DFT results

formula & symmetry & method & result \\
\hline
CaPtIrO6 & P-31c & r²SCAN & Pugh ratio (K/G) 2.32; longitudinal sound velocity v_L 4.82 km/s; transverse speed of sound 2.52 km/s; mean sound velocity v_m 2.82 km/s; Θ_D 358 K; amorphous limit of the lattice thermal conductivity 1.0 W/m·K \\
Zn4Ga4Al & I4/mmm & r²SCAN & average volume per atom 15.9 A^3/atom \\
NbF5 & C2/m, #12 & r2SCAN+rVV10 shifted to the HSE06 gap & n(589 nm) at 28° from the a axis 1.61; n_b(589 nm) 1.61; n(589 nm) at 37° from c 1.69 \\
K2NaRhBr6 & P21/c & r2SCAN+rVV10 & average volume per atom 28.5 A^3/atom \\